Task: estimate the MACE-MPA-0 (machine-learned potential) result for LaEr2Ga in P4/mmm.
Answer: elastic constant C44 37.95 GPa, Poisson's ratio (Hill average) 0.251, longitudinal speed of sound in a polycrystal 3.247 km/s, transverse speed of sound in a polycrystal 1.873 km/s and elastic Debye temperature 203.8 K

Q: What does PET-OMat-S (machine-learned potential) give for Ca2 Ir1 La2 in #123?
A: The elastic constant C44 is 14.52 GPa, the Poisson's ratio (Hill average) is 0.299, the longitudinal speed of sound in a polycrystal is 3.655 km/s, the transverse speed of sound in a polycrystal is 1.959 km/s and the elastic Debye temperature is 194.8 K.

Task: estimate the MACE-MPA-0 (machine-learned potential) result for Ni2 Pd1 Zn1 in #123.
Answer: elastic constant C44 89.39 GPa, Poisson's ratio (Hill average) 0.320, longitudinal speed of sound in a polycrystal 4.960 km/s, transverse speed of sound in a polycrystal 2.554 km/s and elastic Debye temperature 364.6 K

Task: estimate the GGA-PBEsol result for ordered SnS0.8Te0.2 in #166.
Answer: elastic constant C44 51.48 GPa, Poisson's ratio (Hill average) 0.265, longitudinal speed of sound in a polycrystal 4.227 km/s, transverse speed of sound in a polycrystal 2.390 km/s and elastic Debye temperature 270.7 K

Q: What does PET-OMat-S (machine-learned potential) give for ordered Cd0.5Zn0.5GeSb2 in #82?
A: The elastic constant C44 is 21.91 GPa, the Poisson's ratio (Hill average) is 0.326, the longitudinal speed of sound in a polycrystal is 3.422 km/s, the transverse speed of sound in a polycrystal is 1.738 km/s and the elastic Debye temperature is 184.2 K.

Q: What does SevenNet-0 (machine-learned potential) give for Rb2CsNbS4 in I-42m (remark: doubtful: it relaxed to a cell whose proportions differ from the given one's by over 8%)?
A: The elastic constant C44 is 6.13 GPa, the Poisson's ratio (Hill average) is 0.346, the longitudinal speed of sound in a polycrystal is 2.692 km/s, the transverse speed of sound in a polycrystal is 1.306 km/s and the elastic Debye temperature is 124.5 K.

Q: What does PET-OMat-S (machine-learned potential) give for Ti4Pt in R-3m?
A: The elastic constant C44 is 50.73 GPa, the Poisson's ratio (Hill average) is 0.328, the longitudinal speed of sound in a polycrystal is 4.960 km/s, the transverse speed of sound in a polycrystal is 2.508 km/s and the elastic Debye temperature is 330.6 K.

Task: estimate the PET-MAD-S 1.6 (machine-learned potential) result for Bi2 P1 S1 in #166 (remark: doubtful: it relaxed to a cell whose proportions differ from the given one's by over 8%).
Answer: elastic constant C44 31.57 GPa, Poisson's ratio (Hill average) 0.371, longitudinal speed of sound in a polycrystal 3.330 km/s, transverse speed of sound in a polycrystal 1.506 km/s and elastic Debye temperature 172.6 K

Q: What does MACE-MPA-0 (machine-learned potential) give for CaNi2InZn2 in P-3m1?
A: The elastic constant C44 is 27.81 GPa, the Poisson's ratio (Hill average) is 0.289, the longitudinal speed of sound in a polycrystal is 4.155 km/s, the transverse speed of sound in a polycrystal is 2.262 km/s and the elastic Debye temperature is 287.2 K.

Task: estimate the PET-OMat-S (machine-learned potential) result for Au1 Ta3 Zn2 in #123.
Answer: elastic constant C44 112.2 GPa, Poisson's ratio (Hill average) 0.320, longitudinal speed of sound in a polycrystal 4.152 km/s, transverse speed of sound in a polycrystal 2.136 km/s and elastic Debye temperature 279.3 K

Q: What does PET-OMAD-S (machine-learned potential) give for Ga3 La1 Rh1 in #107?
A: The elastic constant C44 is 18.97 GPa, the Poisson's ratio (Hill average) is 0.385, the longitudinal speed of sound in a polycrystal is 3.859 km/s, the transverse speed of sound in a polycrystal is 1.666 km/s and the elastic Debye temperature is 209.3 K.

Q: What does GGA-PBEsol give for Zr4AgSnC2 in P-6m2?
A: The elastic constant C44 is 40.84 GPa, the Poisson's ratio (Hill average) is 0.303, the longitudinal speed of sound in a polycrystal is 5.334 km/s, the transverse speed of sound in a polycrystal is 2.837 km/s and the elastic Debye temperature is 365.5 K.

Task: estimate the PET-OMat-S (machine-learned potential) result for Cu3 Ga1 Sc2 in #166.
Answer: elastic constant C44 39.83 GPa, Poisson's ratio (Hill average) 0.289, longitudinal speed of sound in a polycrystal 5.100 km/s, transverse speed of sound in a polycrystal 2.778 km/s and elastic Debye temperature 368.9 K

Q: What does PET-MAD-S 1.6 (machine-learned potential) give for Cd2 Hg1 Mg3 Te6 in #156?
A: The elastic constant C44 is 11.48 GPa, the Poisson's ratio (Hill average) is 0.336, the longitudinal speed of sound in a polycrystal is 3.301 km/s, the transverse speed of sound in a polycrystal is 1.640 km/s and the elastic Debye temperature is 168.1 K.

Q: What does MACE-MPA-0 (machine-learned potential) give for ZrRu4Ga3 in P4/mmm?
A: The elastic constant C44 is 91.94 GPa, the Poisson's ratio (Hill average) is 0.299, the longitudinal speed of sound in a polycrystal is 5.736 km/s, the transverse speed of sound in a polycrystal is 3.071 km/s and the elastic Debye temperature is 414.7 K.

Q: What does PET-OMat-S (machine-learned potential) give for C1 Hf1 Mo1 in #157?
A: The elastic constant C44 is 102.4 GPa, the Poisson's ratio (Hill average) is 0.314, the longitudinal speed of sound in a polycrystal is 5.589 km/s, the transverse speed of sound in a polycrystal is 2.911 km/s and the elastic Debye temperature is 401.2 K.

Q: What does PET-MAD-S 1.6 (machine-learned potential) give for Al3 Ta4 in #191?
A: The elastic constant C44 is 96.65 GPa, the Poisson's ratio (Hill average) is 0.233, the longitudinal speed of sound in a polycrystal is 5.302 km/s, the transverse speed of sound in a polycrystal is 3.128 km/s and the elastic Debye temperature is 405.7 K.

Q: What does MACE-MPA-0 (machine-learned potential) give for Be1 O2 Rb2 in #139?
A: The elastic constant C44 is 3.71 GPa, the Poisson's ratio (Hill average) is 0.342, the longitudinal speed of sound in a polycrystal is 3.265 km/s, the transverse speed of sound in a polycrystal is 1.599 km/s and the elastic Debye temperature is 190.8 K.

Task: estimate the SevenNet-0 (machine-learned potential) result for Mg1 N3 O6 Rb1 in #146.
Answer: elastic constant C44 13.64 GPa, Poisson's ratio (Hill average) 0.294, longitudinal speed of sound in a polycrystal 3.836 km/s, transverse speed of sound in a polycrystal 2.072 km/s and elastic Debye temperature 286.4 K

Q: What does GGA-PBEsol give for ordered Ga0.6In0.4As0.8Sb0.2 in #160?
A: The elastic constant C44 is 26.72 GPa, the Poisson's ratio (Hill average) is 0.287, the Vickers hardness (empirical estimate) is 4.305 GPa, the longitudinal speed of sound in a polycrystal is 4.169 km/s, the transverse speed of sound in a polycrystal is 2.280 km/s and the elastic Debye temperature is 255.3 K.

Task: estimate the PBEsol+D3 result for As1 Cd2 Cl1 in #122.
Answer: elastic constant C44 10.96 GPa

Q: What does PET-OMat-S (machine-learned potential) give for KCu4P3 in R-3m?
A: The elastic constant C44 is 26.83 GPa, the Poisson's ratio (Hill average) is 0.314, the longitudinal speed of sound in a polycrystal is 4.642 km/s, the transverse speed of sound in a polycrystal is 2.418 km/s and the elastic Debye temperature is 309.7 K.

Task: estimate the PET-OMAD-S (machine-learned potential) result for Cd1 N2 Na4 in #166.
Answer: elastic constant C44 23.14 GPa, Poisson's ratio (Hill average) 0.264, longitudinal speed of sound in a polycrystal 4.550 km/s, transverse speed of sound in a polycrystal 2.577 km/s and elastic Debye temperature 329.7 K

Task: estimate the PET-OMAD-S (machine-learned potential) result for Ru2CuAl in P4/mmm.
Answer: elastic constant C44 149.6 GPa, Poisson's ratio (Hill average) 0.322, longitudinal speed of sound in a polycrystal 5.908 km/s, transverse speed of sound in a polycrystal 3.025 km/s and elastic Debye temperature 431.9 K